Within DD-PBE0 on HSE06 geometries, B_Al–N_i in wurtzite aluminum nitride (charge +1, spin 1, about Cs symmetry, nucleus: Al with 4 N at 1.84 to 1.89 Å, 2.66 Å from the atom with the most spin, mean of 2 alike) (remark: the ground state is unsure) is found to have a ²⁷Al quadrupolar coupling constant of 12.4 MHz and a spin density integrated over the atom's Voronoi cell of 0.028 electrons.
Hf_Al–Mg_Al in theta-alumina (charge -1, spin 1/2, on the Al site with 6 O at a mean 1.93 Å and the Al site with 6 O at a mean 1.93 Å, about C1 symmetry, nucleus: Al with 4 O at 1.75 to 1.79 Å, 3.0 Å from the atom with the most spin) was studied in r2SCAN on HSE06 geometries, where its ²⁷Al quadrupolar coupling constant equals -5.05 MHz and its spin density integrated over the atom's Voronoi cell equals 0.095 electrons.